At the RPBE at r2SCAN's lattice level, a zirconium substitutional on silicon complexed with a carbon substitutional on oxygen (ZrSi–CO) in α-quartz SiO₂ (space group P3₂21) (charge +2, C1 symmetry, local vibrational mode: the only one, mainly a stretch of O-C) (remark: its lab check passed, but had no case like this) shows a harmonic wavenumber ν̃ of 1498 cm^-1. According to ωB97X-D3(BJ), gaseous AsH2Br⁺ (doublet, cation of: bromoarsine) has a harmonic frequency 1 of 6 (lowest to highest) of 377 cm^-1, a harmonic frequency 2 of 6 (lowest to highest) of 621 cm^-1, a harmonic frequency 3 of 6 (lowest to highest) of 633 cm^-1, a harmonic frequency 4 of 6 (lowest to highest) of 926 cm^-1, a harmonic frequency 5 of 6 (lowest to highest) of 2298 cm^-1 and a harmonic frequency 6 of 6 (lowest to highest) of 2345 cm^-1. At the rev-vdW-DF2 level, the band of the skeletal bend at Zr bonded to seven O (mixed with the skeletal bend at Mo bonded to Cl and four O; 3 modes per cell) at the reacting site after the step O-H* + MoO2Cl2 → O-MoO2Cl* + HCl on hydroxylated monoclinic ZrO2(-111), with 4.5 bridging OH per nm² (1.3 nm² cell) (remark: such values missed their lab check in r2SCAN+rVV10; the product may have lower forms; less sure, as it couples to atoms that were held) shows an intensity-weighted mean harmonic frequency of 488 cm^-1. At the rev-vdW-DF2 level, the band of the antisymmetric C-H stretch of CH3 bonded to Ru and Si (2 modes per cell) at the reacting site before the step Cl* + SiMe3* → SiMe3Cl (earlier: SiMe3Cl dissociates at its bond to Cl) on clean Ru(0001) (A_cell = 1.0 nm²) (remark: such values missed their lab check in r2SCAN+rVV10) shows an intensity-weighted mean harmonic frequency of 3017 cm^-1. According to DFT-PBEsol, the band of the Si-H stretch of SiH bonded to three Si (2 modes per cell) at the reacting site after the step SiH2Cl* → SiH* + HCl(g) (at two bonded surface atoms (Si-SiH2Cl and Si-H)) on otherwise H-covered Si(110) (1.3 nm² cell) (remark: the product may have lower forms) has an intensity-weighted mean harmonic frequency of 2079 cm^-1. At the DFT (r2SCAN) level, a nitrogen-on-gallium antisite (NGa) in hexagonal GaN (charge +2, Cs symmetry, local vibrational mode: the 6th highest of 7, mostly of atoms other than the defect's N, in a phonon gap) (remark: its lab check passed, but had no case like this) shows a harmonic wavenumber ν̃ of 427 cm^-1. According to ωB97X-D3(BJ), gaseous TiF2⁺ (doublet, cation of: titanium difluoride) has a harmonic frequency 1 of 3 (lowest to highest) of 162 cm^-1, a harmonic frequency 2 of 3 (lowest to highest) of 798 cm^-1 and a harmonic frequency 3 of 3 (lowest to highest) of 862 cm^-1. According to r2SCAN+rVV10, the band of the symmetric N-H stretch of hydrogen-bonded NH2 bonded to Si (one mode per cell) at the reacting site after the step Mo(CO)6 → Mo(CO)5* + CO on β-Si3N4(0001) with 6.0 NH2 and 6.0 NH per nm² (1.5 nm² cell) (remark: such values missed their lab check in r2SCAN+rVV10; the product may have lower forms) has a band position (harmonic approximation) of 3511 cm^-1 and a ν̃_harm with H replaced by ²H of 2539 cm^-1. At the ωB97X-D3(BJ) level, gaseous NiH2⁺ (doublet, rearranged, cation of: nickel dihydride) shows a harmonic frequency 1 of 3 (lowest to highest) of 1198 cm^-1, a harmonic frequency 2 of 3 (lowest to highest) of 1413 cm^-1 and a harmonic frequency 3 of 3 (lowest to highest) of 3858 cm^-1. According to HSE06 at r2SCAN's lattice, nitrogen at an interstitial site (Nᵢ) in monoclinic HfO₂ (space group P2₁/c) (charge +2, C1 symmetry, local vibrational mode: the highest of 2) (remark: its lab check passed, but had no case like this) has a harmonic wavenumber ν̃ of 1169 cm^-1. According to PBEsol at r2SCAN's lattice, a gallium substitutional on aluminum complexed with a carbon substitutional on aluminum (GaAl–CAl) in α-Al₂O₃ (space group R3̄c) (charge +1, C1 symmetry, local vibrational mode: the 2nd highest of 3) (remark: its lab check passed, but had no case like this) has a harmonic wavenumber ν̃ of 1383 cm^-1. At the DFT-PBEsol level, the band of the antisymmetric N-H stretch of NH2 bonded to two Mo (one mode per cell) at the reacting site after the step NH3 → NH2* + H* (NH3 dissociates at a bond to H) on clean Mo(110) (A_cell = 1.1 nm²) (remark: such values missed their lab check in r2SCAN+rVV10; the product may have lower forms) shows a band position (harmonic approximation) of 3414 cm^-1. According to HSE06 at r2SCAN's lattice, a silicon-on-carbon antisite complexed with a magnesium substitutional on silicon (SiC–MgSi) in 4H-SiC (4H polytype, charge 0, C3v symmetry, local vibrational mode: the highest of 2, mostly of atoms other than the defect's Mg, 2-fold degenerate, in a phonon gap) (remark: its lab check passed, but had no case like this) has a harmonic wavenumber ν̃ of 701 cm^-1. According to ωB97X-D3(BJ), gaseous PdI2⁻ (doublet, anion of: palladium diiodide) has a harmonic frequency 1 of 4 (lowest to highest) of 56 cm^-1, a harmonic frequency 2 of 4 (lowest to highest) of 57 cm^-1, a harmonic frequency 3 of 4 (lowest to highest) of 134 cm^-1 and a harmonic frequency 4 of 4 (lowest to highest) of 228 cm^-1. According to PBEsol at r2SCAN's lattice, a missing gallium atom complexed with a silicon substitutional on gallium (VGa–SiGa) in InGaZnO₄ (space group P2/m) (Ga and Zn ordered in rows, charge -2, C1 symmetry, local vibrational mode: the 2nd highest of 4) (remark: its lab check passed, but had no case like this) has a harmonic wavenumber ν̃ of 823 cm^-1. According to ωB97X-D3(BJ), gaseous InFBr⁺ (singlet, cation of: bromofluoroindium) has a harmonic frequency 1 of 4 (lowest to highest) of 109 cm^-1, a harmonic frequency 2 of 4 (lowest to highest) of 111 cm^-1, a harmonic frequency 3 of 4 (lowest to highest) of 318 cm^-1 and a harmonic frequency 4 of 4 (lowest to highest) of 722 cm^-1.